Within DFT-PBEsol, GaIn2YN4 (P-42m) is found to have a min. optical phonon freq. at Γ (imag. as negative) of 117.2 cm⁻¹.